Calculated properties

Within ωB97M-V/SMD//B3LYP-D4, the aqueous cleavage of the Si-O bond of Si(OSi(OH)3)(OH)2-OSi(OH)3 (a cluster model of SiO2) by HF (explicit solvation by 3 further H2O, 1 mol dm⁻³ etchant, by an associative mechanism) (remark: this method missed its lab check) is found to have an electronic energy of the reactant complex relative to the separated reactants of -56.8 kJ/mol, an electronic energy of the first transition state relative to the separated reactants (Si-F forms) of -27.9 kJ/mol, an electronic energy of the first intermediate relative to the separated reactants (adduct) of -45.4 kJ/mol, an electronic energy of the second transition state relative to the separated reactants (H transfer) of -34.9 kJ/mol, an electronic energy of the second intermediate relative to the separated reactants (adduct) of -40.7 kJ/mol and an electronic energy of the third transition state relative to the separated reactants (Si-O breaks) of -39.1 kJ/mol.
aqueous-phase scission of the silicon–oxygen bond in Si(OH)$_{3}$-OSiH$_{3}$ (a molecular model for SiO$_{2}$) by the F⁻ ion (explicit solvation by 4 further H2O, 1 mol dm⁻³ etchant, by an associative mechanism) was studied in ωB97M-V/SMD//B3LYP-D4 (remark: this method missed its lab check), where its electronic energy of the reactant complex relative to the separated reactants equals -67.4 kJ/mol, its electronic energy of the first transition state relative to the separated reactants (Si-F forms) equals -41.5 kJ/mol, its electronic energy of the intermediate relative to the separated reactants (adduct) equals -61.8 kJ/mol, its electronic energy of the second transition state relative to the separated reactants (Si-O breaks) equals -20.8 kJ/mol and its electronic energy of the product complex relative to the separated reactants equals -43.1 kJ/mol.
Si-O cleavage by aqueous acetic acid in a Si(OH)$_{3}$-OSiH$_{3}$ cluster representing SiO$_{2}$ (explicit solvation by 3 further H2O, 1 mol dm⁻³ etchant, by an associative mechanism) was studied in ωB97M-V/SMD//B3LYP-D4 (remark: this method missed its lab check), where its electronic energy of the reactant complex relative to the separated reactants equals -46.8 kJ/mol, its electronic energy of the first transition state relative to the separated reactants (Si-O forms) equals 4.1 kJ/mol, its electronic energy of the intermediate relative to the separated reactants (adduct) equals -3.3 kJ/mol, its electronic energy of the second transition state relative to the separated reactants (Si-O breaks and H transfer) equals 17.7 kJ/mol and its electronic energy of the product complex relative to the separated reactants equals -11.2 kJ/mol.
the aqueous cleavage of the Si-N bond of Si(OH)2-NH in the ring Si(OH)2NH(SiH2NH)3 (a cluster model of silicon nitride) by F⁻ (explicit solvation by 3 further H2O, 1 mol dm⁻³ etchant, by an associative mechanism) was studied in ωB97M-V/SMD//B3LYP-D4 (remark: this method missed its lab check), where its electronic energy of the reactant complex relative to the separated reactants equals -58.2 kJ/mol, its electronic energy of the first transition state relative to the separated reactants (Si-F forms) equals -47.7 kJ/mol, its electronic energy of the first intermediate relative to the separated reactants (adduct) equals -58.7 kJ/mol, its electronic energy of the second transition state relative to the separated reactants (H transfer) equals -3.4 kJ/mol, its electronic energy of the second intermediate relative to the separated reactants (adduct) equals -3.5 kJ/mol and its electronic energy of the third intermediate relative to the separated reactants (adduct) equals -6.3 kJ/mol.
Within ωB97M-V/SMD//B3LYP-D4, the cleavage of the Si–Ge bond by H$_{3}$PO$_{4}$ in water for the SiH$_{2}$(GeH$_{3}$)-GeH$_{3}$ cluster model of SiGe (direct mechanism with no adduct intermediate, 3 additional explicit waters, etchant concentration 1 mol/L) (remark: this method missed its lab check) is found to have an electronic energy of the reactant complex relative to the separated reactants of -25.7 kJ/mol, an electronic energy of the first transition state relative to the separated reactants (Si-O forms and Si-Ge breaks) of 57.9 kJ/mol, an electronic energy of the intermediate relative to the separated reactants (with the bond broken and a new group on the center) of 50.7 kJ/mol, an electronic energy of the second transition state relative to the separated reactants (H transfer) of 54.6 kJ/mol and an electronic energy of the product complex relative to the separated reactants of -79.4 kJ/mol.
Within ωB97M-V/SMD//B3LYP-D4, the aqueous-phase reaction of HO$_{2}$⁻ with the silicon cluster model SiH$_{2}$(SiH$_{3}$)-SiH$_{3}$ that breaks the Si–Si bond but not the O–O bond (explicit solvation by 3 further H2O, 1 mol dm⁻³ etchant, by an associative mechanism) (remark: this method missed its lab check) is found to have an electronic energy of the reactant complex relative to the separated reactants of -29.5 kJ/mol, an electronic energy of the first transition state relative to the separated reactants (Si-O forms) of -25.3 kJ/mol, an electronic energy of the first intermediate relative to the separated reactants (adduct) of -34.9 kJ/mol, an electronic energy of the second intermediate relative to the separated reactants (with the bond broken and a new group on the center) of 4.6 kJ/mol, an electronic energy of the third transition state relative to the separated reactants (H transfer) of 9.2 kJ/mol and an electronic energy of the product complex relative to the separated reactants of -110.2 kJ/mol.
Si–N bond cleavage in Si(OSiH$_{3}$)$_{2}$(OH)-NHSiH$_{3}$ (silicon oxynitride cluster model) via acid hydrolysis with H$_{3}$O⁺ in water (explicit solvation by 3 further H2O, 1 mol dm⁻³ etchant, by an associative mechanism) was studied in ωB97M-V/SMD//B3LYP-D4 (remark: this method missed its lab check), where its electronic energy of the reactant complex relative to the separated reactants equals -37.6 kJ/mol, its electronic energy of the first transition state relative to the separated reactants (Si-O forms) equals -32.7 kJ/mol, its electronic energy of the intermediate relative to the separated reactants (adduct) equals -54.4 kJ/mol, its electronic energy of the second transition state relative to the separated reactants (Si-N breaks and H transfer) equals -22.3 kJ/mol and its electronic energy of the product complex relative to the separated reactants equals -103.4 kJ/mol.
Within ωB97M-V/SMD//B3LYP-D4, Si–Ge bond cleavage in SiH(GeH$_{3}$)$_{2}$-GeH$_{3}$ (a cluster model of SiGe) by OH⁻ in aqueous solution (explicit solvation by 3 further H2O, 1 mol dm⁻³ etchant, by an associative mechanism) (remark: this method missed its lab check) is found to have an electronic energy of the reactant complex relative to the separated reactants of -22.2 kJ/mol, an electronic energy of the first transition state relative to the separated reactants (Si-O forms) of -14.8 kJ/mol, an electronic energy of the first intermediate relative to the separated reactants (adduct) of -37.9 kJ/mol, an electronic energy of the second intermediate relative to the separated reactants (with the bond broken and a new group on the center) of -39.3 kJ/mol, an electronic energy of the third transition state relative to the separated reactants (H transfer) of -19.6 kJ/mol and an electronic energy of the product complex relative to the separated reactants of -103.8 kJ/mol.
Within ωB97M-V/SMD//B3LYP-D4, Si–H oxidation in SiH$_{2}$(GeH$_{3}$)–H (SiGe model cluster) by HO$_{2}$⁻(aq) (stepwise oxidative pathway, 1 M etchant, 3 added explicit waters) (remark: this method missed its lab check) is found to have an electronic energy of the reactant complex relative to the separated reactants of -19.1 kJ/mol, an electronic energy of the first transition state relative to the separated reactants (Si-O forms) of -21.0 kJ/mol, an electronic energy of the intermediate relative to the separated reactants (adduct) of -37.2 kJ/mol and an electronic energy of the product complex relative to the separated reactants of -471.2 kJ/mol.
the aqueous cleavage of the Si-Si bond of Si(SiH3)2(OH)-SiH3 (a cluster model of silicon) by OH⁻ (1 further explicit water, etchant at 1 mol/L, associative path) was studied in ωB97M-V/SMD//B3LYP-D4 (remark: this method missed its lab check; with so few waters the separated reactants lie too high, so the etchant seems too reactive), where its electronic energy of the reactant complex relative to the separated reactants equals -82.7 kJ/mol, its electronic energy of the first transition state relative to the separated reactants (Si-O forms and H transfer) equals -34.2 kJ/mol, its electronic energy of the first intermediate relative to the separated reactants (adduct) equals -73.0 kJ/mol, its electronic energy of the second transition state relative to the separated reactants (Si-Si breaks) equals -52.6 kJ/mol, its electronic energy of the second intermediate relative to the separated reactants (with the bond broken and a new group on the center) equals -77.3 kJ/mol and its electronic energy of the third transition state relative to the separated reactants (H transfer) equals -55.6 kJ/mol.
Within ωB97M-V/SMD//B3LYP-D4, the aqueous oxidation of the Si-Si bond of SiH2(SiH3)-SiH3 (a cluster model of silicon) by H2O2 with H3O⁺ (concerted oxidation pathway, 3 extra explicit waters, 1 mol L⁻¹ pre-associated etchant) (remark: this method missed its lab check) is found to have an electronic energy of the reactant complex relative to the separated reactants of -20.2 kJ/mol and an electronic energy of the product complex relative to the separated reactants of -527.5 kJ/mol.
the aqueous cleavage of the Si-N bond of Si(NH2)2(OH)-NHSiH3 (a cluster model of silicon nitride) by water (helped by NH4⁺) (explicit solvation by 3 further H2O, 1 mol dm⁻³ etchant, by an associative mechanism) was studied in ωB97M-V/SMD//B3LYP-D4 (remark: this method missed its lab check), where its electronic energy of the reactant complex relative to the separated reactants equals -42.8 kJ/mol, its electronic energy of the first transition state relative to the separated reactants (Si-O forms and H transfer) equals -13.9 kJ/mol, its electronic energy of the first intermediate relative to the separated reactants (adduct) equals -85.6 kJ/mol, its electronic energy of the second transition state relative to the separated reactants (H transfer) equals -42.3 kJ/mol, its electronic energy of the second intermediate relative to the separated reactants (adduct) equals -73.9 kJ/mol and its electronic energy of the third transition state relative to the separated reactants (H transfer) equals -58.4 kJ/mol.
the aqueous cleavage of the Si-Sb bond of SiH2(OH)-SbH2 (a cluster model of antimony-doped silicon) by F⁻ (explicit solvation by 3 further H2O, 1 mol dm⁻³ etchant, by an associative mechanism) was studied in ωB97M-V/SMD//B3LYP-D4 (remark: this method missed its lab check), where its electronic energy of the reactant complex relative to the separated reactants equals -45.1 kJ/mol, its electronic energy of the first transition state relative to the separated reactants (Si-F forms) equals -26.4 kJ/mol, its electronic energy of the first intermediate relative to the separated reactants (adduct) equals -51.0 kJ/mol, its electronic energy of the second transition state relative to the separated reactants (Si-Sb breaks) equals -39.0 kJ/mol, its electronic energy of the second intermediate relative to the separated reactants (with the bond broken and a new group on the center) equals -63.2 kJ/mol and its electronic energy of the third transition state relative to the separated reactants (H transfer) equals -27.5 kJ/mol.
aqueous acid attack by H$_{3}$O⁺ on cluster-modeled SiO$_{2}$ (SiF$_{3}$-OSi(OH)F$_{2}$) with hydrolytic Si-O bond rupture (explicit solvation by 3 further H2O, 1 mol dm⁻³ etchant, by an associative mechanism) was studied in ωB97M-V/SMD//B3LYP-D4 (remark: this method missed its lab check; probably too high, as the hydronium must stay beside the bond), where its electronic energy of the reactant complex relative to the separated reactants equals -38.4 kJ/mol, its electronic energy of the first transition state relative to the separated reactants (Si-O forms) equals -29.7 kJ/mol, its electronic energy of the intermediate relative to the separated reactants (adduct) equals -44.7 kJ/mol, its electronic energy of the second transition state relative to the separated reactants (Si-O breaks and 2 H transfers) equals 11.7 kJ/mol and its electronic energy of the product complex relative to the separated reactants equals -22.0 kJ/mol.
the aqueous cleavage of the Si-C bond of Si(OH)3-CH3 (a cluster model of a low-k organosilicate) by HF2⁻ (3 further explicit waters, etchant at 1 mol/L, associative path) was studied in ωB97M-V/SMD//B3LYP-D4 (remark: this method missed its lab check), where its electronic energy of the reactant complex relative to the separated reactants equals -55.9 kJ/mol, its electronic energy of the first transition state relative to the separated reactants (Si-F forms) equals 4.6 kJ/mol, its electronic energy of the intermediate relative to the separated reactants (adduct) equals -30.6 kJ/mol, its electronic energy of the second transition state relative to the separated reactants (Si-C breaks and H transfer) equals 96.6 kJ/mol and its electronic energy of the product complex relative to the separated reactants equals -150.0 kJ/mol.
Si–Ge bond oxidation in Si(SiH$_{3}$)$_{2}$(OH)-GeH$_{3}$ (SiGe cluster model) by aqueous H$_{2}$O$_{2}$ (stepwise oxidative pathway, 1 M etchant, 3 added explicit waters) was studied in ωB97M-V/SMD//B3LYP-D4 (remark: this method missed its lab check), where its electronic energy of the reactant complex relative to the separated reactants equals -36.9 kJ/mol, its electronic energy of the first transition state relative to the separated reactants (Si-O forms and H transfer) equals 19.1 kJ/mol, its electronic energy of the first intermediate relative to the separated reactants (adduct) equals 16.7 kJ/mol, its electronic energy of the second transition state relative to the separated reactants (H transfer) equals 32.1 kJ/mol, its electronic energy of the second intermediate relative to the separated reactants (adduct) equals 17.0 kJ/mol and its electronic energy of the third transition state relative to the separated reactants (Ge-O forms, Si-Ge breaks, O-O breaks and 2 H transfers) equals 33.9 kJ/mol.